Calculated properties

## SnCu3 (Pm-3m)
DFT-r2SCAN results
magnetic moment: 0.00 μ_B/atom

## 9R-BaGeO3 (R-3m)
DFT-r2SCAN results
volumetric mass density: 6.56 g/cc
formation energy ΔEcp relative to the most competing phases: 92 meV per atom
cohesive energy per atom: 5.30 eV per atom
experimental value: BaGeO3 (hexagonal): density 4.73 g/cm³